PbCdSn2Se2S2 (C2/m) / PET-MAD-S 1.6 (machine-learned potential) (remark: doubtful: the cell and its end members may not have kept one structure) / mixing energy relative to PbCdSn2Se4 and PbCdSn2S4 in the C2/m structure 3.390 meV per atom